## C1 Mo1 N1 Ti1 in #10
HSE06 results
theoretical band gap: 0.00 eV